DFT results

When a Zn atom (bonded to 4 O; 2.82 Å from the defect) at an O vacancy (charge 0; the missing O was bonded to 1 In, 1 Ga and 1 Zn; nearest metals In at 1.4 Å, Ga at 1.6 Å, Zn at 2.3 Å, Zn at 2.8 Å and Zn at 3.0 Å) in amorphous-phase InGaZnO4 is calculated with HSE06 on r2SCAN geometries (remark: such values missed their lab check; a learned potential made the glass), the quadrupole coupling C_Q of ⁶⁷Zn is -14.8 MHz.